DFT results

[PBEsol on HSE06 geometries] rock-salt MgO, Cr incorporated on the Mg sublattice (Cr(Mg)), charge 0, spin 2, about D4h symmetry, nucleus: Mg with 6 O at 2.05 to 2.11 Å, 4.23 Å from the atom with the most spin, mean of 4 alike: C_Q(²⁵Mg) = -2.82 MHz, spin density integrated over the atom's Voronoi cell = 0.005 electrons
[r2SCAN ΔSCF] InGaZnO4 in a low-density amorphous state at 5.53 g/cm³, Zn atom (neighbours O at 1.94, 1.97, 1.99 and 2.10 Å; nearest metal Zn at 2.93 Å; 3.66 Å from the defect) at interstitial H (charge +1; as a hydroxyl; nearest metals Ga at 2.3 Å, Zn at 2.3 Å, Zn at 2.7 Å, Ga at 2.8 Å and In at 3.0 Å) (remark: not checked against measurements; a learned potential made the glass; without the cell's charged background, about 0.2 eV higher per unit of positive charge): Zn 2p chemical shift in binding energy, referenced to the average of all Zn sites in the defect-free film = 0.53 eV
[r2SCAN+rVV10] amorphous SiO2 with one OH group to six Si (modelled as Si36O75H6), reaction Si-OH + CH3OH → Si-OCH3 + H2O of one molecule with one Si-OH bond, at one 1.61 Å bond picked for a low transition state, with the attacked Si bonded to 4 O, and the leaving O to 1 H and 1 Si at an angle of 121° to the bond (remark: this method missed its lab check on reaction energies; the glass is a bond-switching model; includes a lasting rearrangement of the glass): reaction free energy (25 °C, 1 bar of each gas, by-product in the gas phase) = 0.35 eV, reaction free energy (400 °C, 1 bar of each gas, by-product in the gas phase) = 0.41 eV, reaction free energy (900 °C, 1 bar of each gas, by-product in the gas phase) = 0.47 eV
[hybrid DFT (HSE06)] diamond cubic Si (Fd-3m), Pt on Si's site next to S on Si's site, charge 0, spin 1, about C3v symmetry, nucleus: Si with 4 Si at 2.35 to 2.36 Å, 6.05 Å from the atom with the most spin, mean of 3 alike (remark: the ground state is unsure; sensitive to the k-mesh): spin density integrated over the atom's Voronoi cell = 0.012 electrons, s-orbital spin population in the atom's PAW sphere = 0.001 electrons, l = 1 component of the spin population in the atom's PAW sphere = 0.005 electrons
[transition-state theory on HSE06-D3(BJ)//r2SCAN+rVV10] a-SiO2 with 1.4 free OH/nm², ligand transfer O* + GeF4 → O-GeF3* + F*, which hands F to a top Si atom (originally bonded to 4 O), 1.45 nm² cell (remark: not checked against measurements; a higher saddle may lie on the way; one patch of a glass that a learned potential made; the saddle covers only a later part of the step; the site is in a strained three-membered ring; the surface is metastable, as it has a lower form): log10 of the rate per empty site in s⁻¹ for gas-phase reactant at 1 Torr crossing the barrier at 150 °C = -0.8, log10 of the rate per empty site in s⁻¹ for gas-phase reactant at 1 Torr crossing the barrier at 250 °C = -0.5, log10 of the rate per empty site in s⁻¹ for gas-phase reactant at 1 Torr crossing the barrier at 350 °C = -0.3, log10 of the unimolecular rate constant in s⁻¹ at 150 °C, adsorbed state to transition state = 5.8, log10 of the unimolecular rate constant in s⁻¹ at 250 °C, adsorbed state to transition state = 7.0, log10 of the unimolecular rate constant in s⁻¹ at 350 °C, adsorbed state to transition state = 7.9
[DFT (r2SCAN)] a-In-Ga-O (cation ratio In:Ga = 1:5), Ga atom (bonded to 5 O; 3.04 Å from the defect) at interstitial H (charge +1; as a hydroxyl; nearest metals Ga at 2.4 Å, Ga at 2.5 Å, Ga at 2.6 Å, Ga at 3.0 Å and Ga at 3.4 Å) (remark: such values missed their lab check; a learned potential made the glass): C_Q(⁷¹Ga) = 15.7 MHz, asymmetry parameter of the nuclear quadrupole interaction = 0.45
[r2SCAN on HSE06 geometries] hexagonal La2O3, Mn incorporated on the La sublattice (Mn(La)), charge 0, spin 2, about C1 symmetry, nucleus: La with 7 O at 2.34 to 2.98 Å, 3.91 Å from the atom with the most spin: spin density integrated over the atom's Voronoi cell = 0.004 electrons
[ωB97M-V/SMD//B3LYP-D4 with 12 explicit outer waters] the aqueous equilibrium [Ce(H2O)8]³⁺ + C3H6NO2⁻ ⇌ [Ce(C3H6NO2)(H2O)7]²⁺ + H2O, ligand, in any protonation state: L-alaninate (remark: this method missed its lab check; the method's mean absolute error on like measurements is 2.5 log units): log10 K_assoc at T = 25 °C = 2.5, standard Gibbs free energy of reaction at 25 °C = -14.1 kJ mol⁻¹
[harmonic transition-state theory on r2SCAN+rVV10//rev-vdW-DF2] the reaction cyclo[C(CH3)(SiI2)CHCHCHCH]* → (MeCp)* + SiI2* on Si-terminated HfSi(210) (axes b < c < a) (remark: the same calculation in rev-vdW-DF2 missed its lab check on barriers): log10(k_1/s⁻¹), forward step, T = 200 °C = 2.7, log10(k_1/s⁻¹), forward step, T = 300 °C = 4.6, log10(k_1/s⁻¹), forward step, T = 400 °C = 5.9, log10 of the reverse reaction rate per site in s⁻¹ at unit coverages and 300 °C = -0.9
[hybrid DFT (HSE06)] polar orthorhombic (Pca21) HfO2 with Mg on 3.12% of the cation sites, compensating vacancies on 1.56% of the O sites and uncompensated vacancies on 1.56% of the O sites, stress-free, one quasi-random Hf31MgO62 cell, single domain, axis 1 the long one and 3 along the polarization as counted from fluorite (remark: not checked against measurements): piezoelectric tensor component e33 = -1.24 C m⁻², piezoelectric tensor component e31 = -1.63 C m⁻², piezoelectric tensor component e32 = -1.29 C m⁻², piezoelectric tensor component e15 = -0.28 C m⁻², piezoelectric tensor component e24 = 0.55 C m⁻²
[ωB97M-V/C-PCM//B3LYP-D4] the aqueous cleavage of the Ge-Ge bond of Ge(OH)3-GeH3 (a cluster model of germanium) by acid hydrolysis with H3O⁺, 3 further explicit waters, etchant at 1 mol/L, associative path (remark: this method missed its lab check; probably too high, as the hydronium must stay beside the bond; ωB97M-V's barriers for Ge and SiGe are far above those from measured etch rates): largest free energy barrier at 25 °C measured from the reactants or any preceding minimum = 235.2 kJ mol⁻¹, common logarithm of the transition-state theory (TST) rate per bond per second in 1 molar etchant at 25 °C = -28.4
[r2SCAN+rVV10] clean Mo(110), band of the antisymmetric Si-C stretch of CH3 bonded to Mo and Si (one mode per cell) at the reacting site before the step F* + SiMe3* → SiMe3F (earlier: SiMe3F dissociates at its bond to F), 1.1 nm² cell: mean bond length ⟨r⟩ of the stretching bonds = 1.919 Å, Cartesian harmonic force constant k coupling the two atoms along their bond = 10.0 eV/Å²
[RPBE//r2SCAN+rVV10] otherwise uncovered (110) surface of GaAs, reaction CH3* + H* → CH4(g) (recombinative desorption) at two bonded surface atoms (Ga-CH3 and N-H), 1.35 nm² cell (remark: not checked against measurements): ΔE to the non-interacting products (reaction energy) = 0.41 eV, reaction energy with products still adsorbed = 0.53 eV, product desorption energy = -0.13 eV
[PBEsol on HSE06 geometries] h-BN, Mg incorporated on the B sublattice adjacent to O incorporated on the N sublattice (Mg(B)–O(N)), at the measured lattice, charge +1, spin 1/2, about Cs symmetry, nucleus: Mg with 1 O at 1.95 Å and 3 N at 1.95 to 2.12 Å, part of the defect, 1.95 Å from the atom with the most spin (remark: the isotropic part lacks core polarization): isotropic hyperfine constant a(²⁵Mg) = 6.73 MHz, b(²⁵Mg) = (A∥ − a)/2 = -0.61 MHz
[DFT (PBEsol)] tetragonal TaAl3 (#139), D022 structure, in shear on (001) along [110], other stresses relaxed: shear stress (true) at 1.4% applied shear strain = 1.54 GPa, shear stress (true) at 3.5% applied shear strain = 3.82 GPa, shear stress (true) at 7% applied shear strain = 7.46 GPa, shear stress (true) at 10.5% applied shear strain = 10.8 GPa, shear stress (true) at 14% applied shear strain = 13.6 GPa, shear stress (true) at 17.5% applied shear strain = 15.4 GPa
[HSE06 on r2SCAN+rVV10 geometries] polar orthorhombic (Pca21) Hf0.5Zr0.5O2 with Sr on 6.25% of the cation sites and Ta on 12.5% of the cation sites, stress-free, one quasi-random Hf13Zr13Ta4Sr2O64 cell, lowest unconstrained path found for polarization reversal in 32 formula units (remark: not checked against measurements): polarisation switching barrier = 21.7 meV per formula unit
[r2SCAN on rescaled PBEsol geometries] cubic Ni (#225), suspended (111)-oriented film, 0.2 nm in thickness,, 1 atomic layer (remark: not checked against measurements): formation energy per atom relative to the parent bulk crystal at 0 K = 1.380 eV per atom, (E − E_bulk)/A at 0 K (A the nominal surface area) = 2.11 J m-2
[rev-vdW-DF2] clean Al(111), ordered monolayer of the alcohol C8H18O (R-OH → RO* + ½ H2, R = octyl), 3.63 molecules per nm², 1 per cell (remark: not checked against measurements; a thicker slab binds a little more weakly): ΔE_rxn per molecule (vs uncoated surface + gas, negative if favourable) = -1.77 eV, SAM formation energy per area vs the unfunctionalized surface and gas-phase precursor (favorable when negative) = -6.4 eV/nm²
[HISS + one-dimensional multiphonon theory with HSE06 coupling] zinc-blende GaAs (F-43m), Ga on As's site next to a vacancy of As, net spin 1 μB at charge -2 and 0 μB at charge -3, in a metastable form at charge -2 (remark: one charge is never the lowest (negative U); the same atoms are lower as another defect; such values missed their lab check badly, and real capture can be far faster): direct NMP electron capture cross section, 300 K, charge state -2 = 7.8e-20 cm²
[HSE06 on r2SCAN geometries] amorphous multicomponent oxide with In, Ga and Zn cations in a mole ratio of 2:1:2, In atom (bonded to 6 O; 3.85 Å from the defect) at interstitial H (charge +1; as a hydroxyl; nearest metals Zn at 2.5 Å, In at 2.6 Å, In at 2.7 Å, Zn at 2.9 Å and In at 3.1 Å) (remark: such values missed their lab check, which had only other elements; a learned potential made the glass): QCC C_Q for In-115 = -208 MHz
[DFT (r2SCAN)] amorphous In-Ga-Zn oxide (In:Ga:Zn = 1:2:1), Zn atom (bonded to 6 O at 1.99 to 2.36 Å), defect-free, quenched sample 7 (remark: such values missed their lab check; a learned potential made the glass): zinc-67 quadrupolar coupling C_Q = -21.4 MHz, asymmetry parameter of the nuclear quadrupole interaction = 0.44
[spin-polarized r2SCAN+rVV10 on geometries relaxed without spin] shorted capacitor of tetragonal (P4mm) PbTiO3 (001) on SrO-ended SrRuO3(001) and under Au(001), 17 cation planes thick, ending in TiO2, cubic perovskite SrRuO3 and fcc Au strained to fit the film, abrupt single-domain model, polarized away from the top interface (remark: the same calculation in HSE06 missed its lab check; the top electrode is strained by up to 5.7%; sensitive to the k-mesh; carriers spilled into the film in r2SCAN+rVV10, so barriers and fields reflect a pinned band edge, not the interface): conduction-band offset from the electrode Fermi level (P away from the interface) = 0.92 eV, electron barrier height for polarization directed toward the interface = -0.34 eV, depth of the valence-band maximum below the electrode Fermi level (P away from the interface) = 1.04 eV, hole barrier Φ_h at the interface with positive bound polarization charge = 2.30 eV
[r2SCAN-D4//ωB97X-D3(BJ)] reactant complex of the gas-phase protolysis Pt(CH3)CpCl2 + HCl → PtCpCl3 + CH4, singlet (remark: not checked against measurements): relative enthalpy at 298 K (vs. separated reactants) = -34.5 kJ mol⁻¹
[hybrid DFT (HSE06)] interstitial O near the interface of amorphous HfO2 on amorphous Al2O3, 1.5 Å into the amorphous Al2O3 from interface 1, bonded to 2 O at charge +2, bonded to 2 Al + 1 Hf at charge -2 (remark: one site in one model): total spin magnetization in charge state 0 = 0.00 Bohr magnetons, shortest bond length of the O atom, to O, charge state 0 = 1.423 Å, IAO partial charge on O (charge state 0) = -0.43 e